formula, case, functional, remark, Ir 4f7/2 core-level binding energy relative to E_F (calibrated against one experimental peak) [eV], ΔBE(Ir 4f7/2) vs. the substrate peak [eV]
"Ir(111), with a quarter layer of O in fcc hollows (2×2)", "surface Ir atom (bonded to 9 Ir, and to C of the adsorbate; 1.1 Å below the adsorbate-free surface's top heavy atom) beside reacted ZnEt2 (split into C2H5Zn (on Ir) and C2H5 (on Ir)), coverage 0.98 per nm²", PBEsol ΔSCF on r²SCAN+rVV10 geometries, "its lab check passed, but had no case like this; other products may be lower", 60.32, -0.49